First-principles data

Li3IrO4 (space group P-1)
functional: DFT-r2SCAN
highest spin moment of any atom: 0.908 Bohr magnetons

(010) AgSnCrSe3 surface (space group Cmcm), slab thickness = 21.5 Å
functional: DFT-HSE06
highest spin moment of any atom: 3.070 Bohr magnetons

Mg2VO4 (space group Fd-3m)
functional: DFT-HSE06
highest spin moment of any atom: 1.083 Bohr magnetons

EuCrO4 (space group I41/amd), (110) surface, 10.3 Å film
functional: DFT-PBEsol
highest spin moment of any atom: 6.439 Bohr magnetons

KGdPdO3 (space group C2/m), neutral vacant Gd site (Va_Gd), 36 atoms per supercell
functional: DFT-PBEsol
remark: doubtful
highest spin moment of any atom: 6.845 Bohr magnetons

Ca2VO4, (010) slab, film thickness ~14 Å, plane indexed on the ordered lattice
functional: DFT (LDA)
highest spin moment of any atom: 1.105 Bohr magnetons

ZrTiO4 (space group I41md), neutral vacant Zr site (Va_Zr), 36 atoms per supercell
functional: DFT-r2SCAN
remark: doubtful
highest spin moment of any atom: 0.948 Bohr magnetons

Mg2MnSe3 (space group Cm)
functional: DFT-r2SCAN
remark: not the ground state
highest spin moment of any atom: 4.424 Bohr magnetons

BaRhBiO6 (space group P312)
functional: DFT-r2SCAN
highest spin moment of any atom: 0.981 Bohr magnetons

GdZnAsO (space group P4/nmm)
functional: N12
highest spin moment of any atom: 6.696 Bohr magnetons

FrMnF3 (space group Pm-3m)
functional: DFT-PBEsol
highest spin moment of any atom: 4.357 Bohr magnetons

InCrS3 (space group Cmc21), 2D sheet, N = 2 layers
functional: DFT-HSE06
highest spin moment of any atom: 3.015 Bohr magnetons

ErPtSb (space group F-43m)
functional: DFT-HSE06
highest spin moment of any atom: 2.984 Bohr magnetons

Ce2PtRh5B2 (space group I4/mmm)
functional: DFT-PBEsol
highest spin moment of any atom: 0.464 Bohr magnetons
excess enthalpy over a mechanical mixture of Pm-3m CeRh3B and Pm-3m CePt3B: -4.509 meV per atom
spin polarisation near the Fermi level: 37.05 %

BaInVF6 (space group P3m1)
functional: r²SCAN+D3(BJ)
highest spin moment of any atom: 1.633 Bohr magnetons

InMnGaF6 (space group P312), (11-20) surface, 8.1 Å film
functional: HISS
highest spin moment of any atom: 4.477 Bohr magnetons

Ca2MnO4, (010) slab, ~14 Å thick, indexed on the ordered crystal's axes, outermost Ca replaced by Pb
functional: DFT (LDA)
highest spin moment of any atom: 3.000 Bohr magnetons

(010) BaCuCrTe3 surface (space group P21/m), slab thickness = 10.5 Å
functional: r²SCAN+rVV10
highest spin moment of any atom: 3.414 Bohr magnetons

HfZr2VTe8 (space group P2/m)
functional: HSE06+D3(BJ)
highest spin moment of any atom: 2.022 Bohr magnetons

Ta3CrSe8 (space group P-6m2)
functional: DFT-HSE06
remark: not the ground state
highest spin moment of any atom: 3.096 Bohr magnetons

MnV2ZrO6 (space group R3)
functional: TM
highest spin moment of any atom: 4.355 Bohr magnetons

InSn2Br5 (space group Fmmm), Zn at the In position (Zn_In), 1/4 substitution
functional: r²SCAN0
highest spin moment of any atom: 0.444 Bohr magnetons

σ-Ni2P2O7
functional: DFT-r2SCAN
remark: not the ground state
highest spin moment of any atom: 1.730 Bohr magnetons

RbEuS2 (space group R-3m)
functional: DFT-HSE06
highest spin moment of any atom: 6.131 Bohr magnetons

MoO2Cl2 (space group Cc), neutral Mo self-interstitial (Mo_i), 30 atoms per supercell
functional: rVV10
remark: doubtful: the result may have an error that comes from the set-up or the analysis
highest spin moment of any atom: 1.789 Bohr magnetons

Ce2S3, (001) slab, approx. thickness 8 Å, Se instead of the outermost S
functional: DFT-r2SCAN
highest spin moment of any atom: 0.980 Bohr magnetons

Sn2NiF6 (space group P-3), sheet, 2 layers
functional: HISS
highest spin moment of any atom: 1.813 Bohr magnetons

Fr2CuF6 (space group Fm-3m)
functional: DFT-HSE06
highest spin moment of any atom: 0.524 Bohr magnetons

Al4P2AsSb (space group Amm2), neutral vacant P site (Va_P), 48 atoms per supercell
functional: HLE17
highest spin moment of any atom: 0.120 Bohr magnetons

(110) LiBa2RuO6 surface (space group Fm-3m), slab thickness = 8.5 Å
functional: DFT-HSE06
highest spin moment of any atom: 0.651 Bohr magnetons

SrNi2V2O8 (space group R-3), neutral vanadium antisite on the Sr site, 52 atoms per supercell
functional: DFT-r2SCAN
remark: doubtful: differences from other cells or methods may come from unequal k-meshes, smearings or other settings
highest spin moment of any atom: 2.155 Bohr magnetons

RbCoF3 (space group P4/mmm)
functional: DFT-HSE06
highest spin moment of any atom: 2.781 Bohr magnetons
observed: RbCoF3 (phase not stated): ordered moment = 3 μB (for Co, 4.2 K)